compound; space group; system; theory; result
tetragonal ZrNiSi2; P4/nmm, #129; -; DFT-HSE06; bulk modulus 144 GPa
cubic NbCo2Cu; Fm-3m, #225; (001) in-plane biaxial strain of -0.75%; PET-OMAD-S (machine-learned potential); "energy relative to the unstrained cell -0.169 meV/atom; mean in-plane stress, positive in tension 0.365 GPa"
tetragonal PtZnAg2; P4mm, #99; -; DFT-r2SCAN; "resistivity from phonons at 300 K (in the basal plane) 4.210 μΩ cm; resistivity from phonons at 300 K (along c) 3.800 μΩ cm; electron-phonon coupling constant λ 0.188; electrons' mean free path at 300 K 27.99 nm"
tetragonal Mg2PtAg; P4/mmm, #123; -; PET-OMAD-S (machine-learned potential); volume 17 Å³ per atom